Calculations on rhombohedral Bi2AuRb5 (space group R-3m) with r²SCAN+rVV10 yield a formation energy per atom of -0.5 eV/atom.
With r²SCAN, we obtain for tetragonal Ni14VTa (space group P4/mmm) a formation energy per atom of -0.1 eV/atom.
Calculations on cubic Ni2ZrMg (space group Fm-3m) with r²SCAN yield a formation energy per atom of -0.3 eV/atom.
Calculations on Rb3TlCl6 (space group P21/c) with r²SCAN+rVV10 yield a formation energy per atom of -1.8 eV/atom.
Calculations on tetragonal Ag2Pd4La (space group I4/mmm) with r²SCAN yield a formation energy per atom of -0.5 eV/atom.
Calculations on triclinic NbAg2RbBr8 (space group P-1) with r²SCAN+rVV10 yield a formation energy per atom of -0.9 eV/atom.
Calculations on monoclinic C14H10CdO6 (space group P2/c) with r²SCAN+rVV10 yield a formation energy per atom of -0.4 eV/atom.
With r²SCAN, we obtain for orthorhombic SrBa5 (space group Cmmm) a formation energy per atom of 0.0 eV/atom.
With r²SCAN, we obtain for rhombohedral Au3AgMg4 (space group R-3m) a formation energy per atom of -0.5 eV/atom.
With r²SCAN+rVV10, we obtain for monoclinic chlorobenzoic acid (space group P21) a formation energy per atom of -0.3 eV/atom.
With r²SCAN, we obtain for hexagonal Mo3Hf2Si (space group P63/mmc) a formation energy per atom of -0.4 eV/atom.
With r²SCAN+U, we obtain for monoclinic AmMnTeO6 (space group C2/c) a formation energy per atom of -2.1 eV/atom.